Simulation summary

Q: What does transition-state theory on r2SCAN+rVV10 give for the reaction HfCp(NMe2)3 → Hf(C5H5)(NMe2)2* + NMe2* (HfCp(NMe2)3 = (cyclopentadienyl)tris(dimethylamido)hafnium) at a full inhibitor layer of methanesulfonic acid (bound by MeSO3H → CH3SO3* + ½ H2; 6.1 per nm²) on clean W(110) (at a gas pressure of 10 Pa, in a 1.48 nm² simulation cell) (remark: not checked against measurements; a surface atom is drawn up, over an unknown barrier; from a constrained structure, not a true saddle; its electronic state is in doubt; the final products' energy is unknown; with estimated vibrations)?
A: The common logarithm of the net per-site reaction rate in s⁻¹ at 150 °C, competition from other reactions ignored is -92.8, the common logarithm of the net per-site reaction rate in s⁻¹ at 250 °C, competition from other reactions ignored is -76.4 and the common logarithm of the net per-site reaction rate in s⁻¹ at 350 °C, competition from other reactions ignored is -65.3.

Task: estimate the transition-state theory on HSE06-D3(BJ)//r2SCAN+rVV10 result for the reaction N-H* + RuCpEt(CO)2 → N-RuEt(CO)2* + CpH (RuCpEt(CO)2 = dicarbonyl(cyclopentadienyl)(ethyl)ruthenium) at a full inhibitor layer of acetic acid (bound by AcOH + NH2* → C2H3O2* + NH3; 4.3 per nm²) on amorphous Si3N4 with 4.3 NH2 and 4.3 NH per nm² (1.16 nm² cell, gas at 10 Pa) (remark: not checked against measurements; its edge-sharing tetrahedra may be unusually reactive; one patch of a glass that a learned potential made; the slab has a lower form; with estimated vibrations).
Answer: common logarithm of the net per-site reaction rate in s⁻¹ at 150 °C, competition from other reactions ignored -26.7, common logarithm of the net per-site reaction rate in s⁻¹ at 250 °C, competition from other reactions ignored -21.9 and common logarithm of the net per-site reaction rate in s⁻¹ at 350 °C, competition from other reactions ignored -18.7